First-principles data

Hf1 In2 Ru8 Sc5 [P2/m] | r2SCAN+SOC | electronic density of states near the Fermi level (within about 0.4 eV): 0.760 states/eV per atom
Co4 Ni3 Pd8 Pt1 [R3m] | SOGGA11 | electronic density of states near the Fermi level (within about 0.4 eV): 1.264 states/eV per atom | spin polarization ratio near the Fermi energy: -46.04 % | largest atomic spin magnetic moment: 1.898 μ_B
Mo1 Ni4 Pt1 [F-43m], neutral missing Pt atom (v_Pt), relative to the pure elements, supercell of 24 atoms | r2SCAN+rVV10 | formation enthalpy: 3.17 eV
Hf2 Ni3 Pt3 [P6_3/mmc] | AM05 | electronic density of states near the Fermi level (within about 0.4 eV): 0.214 states/eV per atom
YMnFeSi2 [I-4m2], (100) surface, 5.8 Å film | r²SCAN | electronic density of states near the Fermi level (within about 0.2 eV): 0.576 states/eV per atom | spin polarization ratio near the Fermi energy: 8.36 % | largest atomic spin magnetic moment: 3.380 μ_B
(110)-oriented Mg1 Pd1 Zn1 Zr1 surface [F-43m], 4.6 Å thick | WC (remark: doubtful: it includes the strain energy of another functional's geometry) | surface energy γ: 1.69 J/m^2
B1 C4 Cu1 N4 [P-43m], Hg incorporated on the B sublattice (Hg_B), substitution level 1/4 | GGA-PBEsol | lattice parameter a: 5.526 angstrom | doped-site bond distance d_avg, averaged over the 4 nearest neighbours: 2.141 angstrom | volumetric strain based on volume per atom: 9.003 %
PtAg3 [Pm-3m] | r2SCAN+D3(BJ) | electronic density of states near the Fermi level (within about 0.4 eV): 0.291 states/eV per atom
Cl6 Cs1 Mg1 Tl1 [P312] | r²SCAN | mean atomic volume: 33.5 Å3/atom
(11-20)-oriented Bi1 Ir2 O6 surface [P-31m], 10.6 Å thick | HISS (remark: not the ground state; doubtful) | computed electronic band gap: 0.79 eV
CsCl-type CoSi, Au incorporated on the Co sublattice (Au_Co), substitution level 1/16 | SevenNet-0 (machine-learned potential) | substitution energy: 2.53 eV
Ti5WMn4 [P4/mmm], (110) surface, 4.2 Å film | PBEsol+DMFT | largest screened d-shell local moment in the paramagnetic phase: 0.847 μ_B | max. instantaneous d moment: 2.201 μ_B | quasiparticle mass enhancement: 1.587